Computed values

Compound; Space group; Method; Result
Fe₄CoNi; C2/m; r2SCAN; "Fe 3d orbital occupancy per atom 6.7; occupied Fe 3d band center relative to the Fermi level -3.11 eV; Co 3d orbital occupancy per atom 7.8; occupied Co 3d band center relative to the Fermi level -2.91 eV; Ni 3d orbital occupancy per atom 8.8; occupied Ni 3d band center relative to the Fermi level -2.91 eV"
RhPtIn₄; P4/mmm; r2SCAN; "reflectivity (450 nm) 41 %; reflectivity (550 nm) 50 %; reflectivity (633 nm) 69 %; reflectivity (650 nm) 73 %"
Pd₉SnGe₂; P4/mmm; r2SCAN; "shear elastic modulus 55.7 GPa; Young's modulus (Y) 151 GPa; Poisson ratio (ν) 0.36; calculated density 11.1 g/cm³; hydrostatic bulk modulus 174 GPa; universal anisotropy factor AU 0.54"
LaPdPt; Cmcm; r2SCAN; "Pt 5d orbital occupancy per atom 9.0; occupied Pt 5d band center relative to the Fermi level -3.02 eV"